Formula, Space group, System, Functional, Result
Ni₃In₂Se₂ shandite(0001), -, ISPIN = 1, r2SCAN, E_surf 0.46 J/m^2
ordered Mg₀.₇₅Cd₀.₂₅Se₀.₁₂₅S₀.₈₇₅, I4/mmm, -, r2SCAN, "r2SCAN phonon thermal conductivity in the a direction at 300 K from Boltzmann transport theory 4.16 W/mK; lattice thermal conductivity along the b axis at 300 K (BTE, r2SCAN) 4.16 W/mK; r2SCAN BTE lattice thermal conductivity along c at 300 K 4.65 W/mK; r2SCAN BTE mean free path Λ50 at 50% thermal conductivity accumulation at 300 K 27.3 nm; isotope-pure κph at T = 300 K, averaged over directions (BTE, r2SCAN) 4.37 W/mK; 4ph scattering rate Γ_4ph normalised by the total rate for heat-carrying modes at 300 K (BTE with r2SCAN force constants) 13.2 %"
ordered Zr₀.₂Ti₀.₈C, I4/m, spin-orbit: if heavy, "phonons alone in r2SCAN, at 300 K", "phonon-limited electrical resistivity at 300 K 16.44 μΩ-cm; electron mean free path λ at 300 K (r2SCAN, with any SOC correction) 18.1 nm"
Ra2CuO3, Cmcm, -, r2SCAN+U, computed blueshift of the optical absorption onset from the electronic band gap 0.08 eV; birefringence at 589 nm 0.139; n at 589 nm 2.08